First-principles data

Task: estimate the PBEsol + Landauer transport result for Co substituting for Al at the Σ5 (210)[001] symmetric tilt grain boundary in CsCl-type NiAl (1.36 solute atoms per nm²) (remark: the same calculation in r2SCAN missed its lab check on pure metals' clean boundaries; what a magnetic solute adds depends strongly on the functional; the functionals differ on the solute's moment; may not be converged).
Answer: change in specific resistance relative to the clean grain boundary 0.109 fΩ m², RA 0.892 fΩ m², mean electron reflection probability 47.7 % and Landauer conductance per unit area 0.5349 ×10¹⁵ S/m²